{"compound": "Si2H6(ads) → 2 SiH3(ads) on Ru(0001) with 5.9 preadsorbed Cl atoms per nm²", "system": "surface cell area 1.02 nm²", "method": "r2SCAN+rVV10//rev-vdW-DF2", "remark": "not checked against measurements; an adsorbate has partly split; it may split as it lands", "reaction energy (each species adsorbed separately) [eV]": -0.98}
{"compound": "interstitial H defect in the near-interface region of an amorphous HfO2/monolayer WS2 stack", "system": "site 0.4 Å deep in the WS2 monolayer from interface 1, bound to 1 O (charge +1) or to 1 Hf (charge -1)", "method": "HSE06+D3(BJ)", "remark": "one site in one model; its depth differs with its charge", "net spin moment (charge state -1) [μB]": 0.00, "length of the H atom's shortest bond, to Hf (charge state -1) [Å]": 1.910, "intrinsic atomic orbital (IAO) charge of the H atom (charge state -1) [e]": -0.37}
{"compound": "clean CuO(111) slab", "system": "reaction Cu* + ZrCl4(g) → [1 Zr in Cu's place, with 2 Cl adsorbed]* + CuCl2(g) at a top Cu atom (originally bonded to 3 O), 1.39 nm² surface cell", "method": "RPBE//r2SCAN+rVV10", "remark": "not checked against measurements; a lower magnetic state may exist; its electronic state is in doubt; r2SCAN+rVV10 distorts this crystal's cell", "reaction energy of the conversion [eV]": -0.25}
{"compound": "(101) face of alpha-cristobalite SiO2 with 2.4 O-bound trimethylsilyl groups and 2.4 OH groups per square nanometre", "system": "C atom (in a molecule with no bond to the surface; bonded to 2 H and 2 C) of intact adsorbed Si(nPr)(OMe)3, adsorption density 0.61 nm⁻²", "method": "PBEsol ΔSCF on r2SCAN+rVV10 geometries", "remark": "its lab check passed, but had no case like this; one of several forms of this termination", "core-level C 1s binding energy (from the vacuum level of the adsorbate-free surface, calibrated to one measured line) [eV]": 290.23}
{"compound": "Al4AsSb3", "space_group": "P-43m", "system": "Ta interstitial defect, ordered alloy", "method": "HSE06 hybrid DFT", "remark": "a lower state may be missing; this method missed its lab check on levels", "emission width at 300 K (hole capture at charge +1) [eV]": 0.20}
{"compound": "shorted FeCAP made of (001)-oriented Pca21 Hf0.5Zr0.5O2 and Rh(110) electrodes", "system": "tFE = 8 cation layers, ordered alloy, Rh (FCC) strained to match the FE, single domain, abrupt metal/FE interfaces, P = 0 for cubic fluorite", "method": "LDA on r2SCAN+rVV10 geometries", "remark": "the same calculation in HSE06 missed its lab check", "hole barrier (interface that the polarization points toward) [eV]": 1.67}
{"compound": "aqueous-phase rupture of the Sn–O linkage in Sn(OH)3-OSn(OH)3, a cluster mimicking SnO2, by HF2⁻ in the presence of NH4⁺", "system": "extra explicit H2O: 3, etchant: 1 mol/L, preassociated, pathway: metal binds incoming ligand first", "method": "LC-ωPBE-D3(BJ)/SMD//B3LYP-D4", "remark": "this method missed its lab check; the change with temperature is unreliable; the metal has fewer neighbors than in many solids, so may react far more easily than its film; the metal may hold too few waters; ωB97M-V's barriers on metals are below measured ones; forms with a further bridge, which can be much lower, were left out", "log10 of the Eyring rate per bond in s⁻¹ (80 °C, 1 mol/L of preassociated etchant)": 5.1}
{"compound": "hafnium zirconate", "space_group": "Pc", "system": "complex of C substituting for O and Y substituting for Zr, polar orthorhombic phase, Hf and Zr in alternate (001) planes, charge +2, spin 1/2, on the O site with 2 Hf and 2 Zr at a mean 2.19 Å, about C1 symmetry, nucleus: Zr with 6 O at 2.06 to 2.19 Å and 1 C at 2.34 Å, 2.34 Å from the atom with the most spin", "method": "DD-PBE0 on HSE06 geometries", "quadrupole coupling eQVzz/h of ⁹¹Zr [MHz]": 26.7, "net spin on the atom (in its Voronoi cell) [electrons]": 0.070}